Calculations on the (001) surface of HfTiCu (P4/nmm) (10.6 Å film) with DFT-r2SCAN yield a density of states within about 0.2 eV of the Fermi level of 1.260 states/eV per atom. Calculations on Bi substituting for Nb in Nb3Ir (Pm-3n) (1 in 24) with SevenNet-l3i5 (machine-learned potential) yield a substitution energy of 1.43 eV. Calculations on a Ga-on-Al substitution in Ba-Al compound BaAl (#166) (1 in 14) with r2SCAN+SOC yield a calculated gap between filled and empty levels of 0.000 eV. Calculations on Nb3Mo3CuAl (R3) with r2SCAN+SOC yield a density of states within about 0.4 eV of the Fermi level of 1.031 states/eV per atom.